Simulation summary

YScSe2 in P4/mmm, neutral Sc-on-Se antisite (next to 4 Sc and 2 Y), 32-atom cell, from the pure elements by DFT (PBEsol) (remark: doubtful) → defect formation enthalpy ΔHf 4.92 eV